InGaZnO4 in the amorphous state, O atom (bonded to 2 In and 1 Ga; 3.44 Å from the defect) at interstitial H (charge -1; as H on metal; nearest metals Zn at 1.7 Å, Ga at 1.7 Å, Ga at 3.1 Å, In at 3.4 Å and In at 3.4 Å) / LAK on r2SCAN geometries (remark: such values missed their lab check; a learned potential made the glass; usually not the lowest form at this charge; includes a lasting rearrangement of the glass) / quadrupole coupling C_Q of ¹⁷O 5.26 MHz